Calculated properties

crystal  space group  system  functional  result  observed
Li2B12H12  No. 202  -  r2SCAN  first-step weight loss due to H2 release 7.77 %  -
Bi2Sn2Te5  No. 164  (0001) slab  r2SCAN+rVV10  surface energy γ 0.15 J m⁻²  -
K2ZnCr4O14·2H2O  P-1  -  HSE06  calculated direct band gap 4.14 eV  -
B2 ScRu  No. 221  -  derived from the RPA on the volume (on r2SCAN's orbitals)  density calculated in the random-phase approximation 7.40 g/cm3  density = 7.4 g/cm³ (B2)